We ran r2SCAN on In2GaBP4 (Pmm2) (remark: without LO-TO splitting) and found that its top zone-centre optical mode is 609 cm-1. When aluminum arsenide (AlAs) (+1% (111) biaxial strain) is calculated with PBEsol, the computed band gap is 1.28 eV. When unstrained AlAs (F-43m) is measured, the band gap is 2.17 eV (indirect, approximate). When zinc mercury selenide (ZnHgSe₂) (#8) is calculated with HSE06, the volume is 26.1 A^3/atom. When yttrium niobium vanadium oxide (Y₂NbVO₈) (#82) is calculated with PBEsol, the formation energy from the elements is -3.17 eV/atom.